DFT results

| formula | symmetry | system | method | remark | result |
|---|---|---|---|---|---|
| ScZrN2 | P4/mmm | (110) surface, 9.0 Å film | r2SCAN meta-GGA | doubtful | electron work function 1.99 eV |
| YAuAgIn | - | (110) film, about 10 Å thick | HSE06 hybrid DFT | - | theoretical bandgap 0.00 eV |
| hafnium tungsten oxide (HfWO4) | No. 12 | - | r2SCAN meta-GGA | - | length of lattice vector a 12.84 Å; length of lattice vector b 4.019 Å; lattice parameter c 6.596 Å; crystal density 8.817 g/cc; mean distance to the closest neighbouring atom 1.970 Å; conventional-cell β 109.3 degrees |
| LaAgSeTe | R-3m | (11-20) surface, 9.5 Å film | HISS | - | electron affinity χ 2.71 eV |
| ordered SrCaSi0.75Ge0.25 | No. 107 | - | SevenNet-l3i5 (machine-learned potential) | - | formation energy per atom -0.46 eV per atom |
| ZrTeS4 | - | neutral Te on the Zr site in a sheet, 36-site supercell | DFT-LDA | - | electron affinity χ 5.13 eV |
| niobium selenide (NbSe5) | No. 63 | two-dimensional (2D) nanosheet, number of layers: 2 | DFT-LDA | doubtful | electron work function 4.49 eV |
| tantalum niobium phosphide (Ta2NbP3) | No. 155 | - | PBEsol+DMFT | - | largest local d moment surviving at long times in the paramagnet 0.036 μ_B; largest instantaneous d-shell magnetic moment 1.712 μ_B; quasiparticle mass enhancement 1.030 |
| NiCuS4 | C2/c | sheet, 1 layer | HISS | doubtful: the k-points may have missed a band edge, or a crossing of bands | theoretical bandgap 0.21 eV |
| intermetallic PtPd2Ni5 | No. 25 | neutral vacancy on the Pt sublattice, 32-site supercell | PBEsol+DMFT | - | largest local d moment surviving at long times in the paramagnet 0.640 μ_B; largest instantaneous d-shell magnetic moment 1.064 μ_B |
| RbKMgCl4 | I4mm | Bi substituting for Mg, 1 in 5 | DFT (PBEsol) | - | net μ_spin per cell 1 μ_B; largest single-site spin moment (m_max) 0.341 μ_B |
| intermetallic TaPd | No. 129 | - | PBEsol+DMFT | - | largest local d moment surviving at long times in the paramagnet 0.000 μ_B; largest instantaneous d-shell magnetic moment 0.820 μ_B; quasiparticle mass enhancement 1.008 |
| Mg3Cd2Zn3Se8 | Pm | Hg substituting for Zn (site 2 of 3), 1 in 6 | AM05 | doubtful: it includes the strain energy of another functional's geometry | energy of substitution 0.46 eV |
| Ag2CdI4 | I-42m | (101) surface, 11.3 Å film | HISS | - | theoretical bandgap 3.72 eV |
| Sr4CaO5 | I4/m | - | HSE06 hybrid DFT | - | length of lattice vector a 8.038 Å; lattice parameter c 5.096 Å; crystal density 4.747 g/cc; mean distance to the closest neighbouring atom 2.491 Å; closest atom–atom distance 2.455 Å |
| intermetallic Rh2ZnSn4 | No. 166 | - | PET-OMat-S (machine-learned potential) | - | volume per atom 21.6 A^3/atom |